| Crystal | Space group | Case | Functional | Remark | Result |
|---|---|---|---|---|---|
| PbFe3Te2 | P63/mmc, #194 | - | rVV10 | - | density 7.771 g/cm³; mean distance to the nearest neighbour 2.561 Å; lattice constant a 4.382 Å; lattice constant c 16.19 Å; mean distance from the Pb site to its 3 nearest neighbours 2.530 Å |
| Ag2Pd5Te | I4mm, #107 | -2.4% uniaxial strain along [001] | DFT (r2SCAN) | - | density of states within about 0.2 eV of the Fermi level 0.386 states/eV per atom; energy relative to the unstrained cell 2.357 meV/atom; uniaxial stress, positive in tension -2.007 GPa |
| Ca3Se2S | Pm, #6 | - | DFT (PBEsol) | - | electron effective mass 0.32 electron masses |
| PtNiSr2O6 | P-3m1, #164 | - | DFT (PBEsol) | - | electron effective mass 1.20 electron masses |
| CoRh6Ni | I4/mmm | - | DFT (PBEsol) | doubtful | magnetic moment 0.19 μB per atom |
| NiCoTa | Cmcm, #63 | - | r2SCAN+rVV10 | - | volume 12.6 Å³ per atom |
| Zn4AuBa5 | P4/mmm, #123 | +1.5% uniaxial strain along [100], other dimensions held | AM05 | - | density of states within about 0.2 eV of the Fermi level 0.811 states/eV per atom |
| Cd5SnS3Te3 | Cm, #8 | - | DFT (PBEsol) | - | mean distance from the Cd site to its first shell of neighbours 2.841 Å |